First-principles data

crystal	symmetry	functional	calculated band gap [eV]
rhombohedral Cs4Na4Tl4BiSb3	R3m	SOGGA	0.31